First-principles data

According to DFT (r2SCAN), ZnPd₂Sc [I4/mmm, #139] has an average Bader volume per Sc atom of 10.0 Å^3, an average Bader volume per Pd atom of 19.4 Å^3 and an average Bader volume per Zn atom of 13.6 Å^3. At the DFT (r2SCAN) level, IrFe₁₄Ge [Cmmm, #65] shows a partial DOS of Fe 3d states at EF per eV and Fe atom of 0.52, a partial DOS of Ir 5d states at EF per eV and Ir atom of 0.37, a partial DOS of Ge 4s states at EF per eV and Ge atom of 0.068 and a partial DOS of Ge 4p states at EF per eV and Ge atom of 0.20. According to DFT (r2SCAN), CrFeP [Pnma] has an elastic constant C44 of 155 GPa, an elastic constant C55 of 154 GPa and an elastic constant C66 of 141 GPa. According to DFT (r2SCAN), GaLiSeS [Cc, #9] has a band gap pressure coefficient of 84.0 meV/GPa, a computed volumetric deformation potential of the energy gap of -3.67 eV, a computed hydrostatic deformation potential of the lowest direct gap (dE/d ln V) of -3.67 eV and a bulk modulus (K) of 43.7 GPa. At the DFT (r2SCAN) level, GaTi₃CN [P-3m1, #164] shows a reflectivity at 450 nm of 51 %, a reflectivity at 550 nm of 53 %, a reflectivity at 633 nm of 53 % and a reflectivity at 650 nm of 53 %. According to DFT (r2SCAN), NiP [Pbca, #61] has a partial DOS of Ni 3d states at EF per eV and Ni atom of 0.31 and a partial DOS of P 3p states at EF per eV and P atom of 0.20. According to r2SCAN+U, langasite-type Ba₃Co₃TeO₁₄P₂ has a Co-site μ_spin magnitude (incl. SOC) of 2.49 Bohr magnetons. At the r2SCAN+U level, VW₃P₆O₂₄ [P1, #1] shows a bulk modulus of 60 GPa.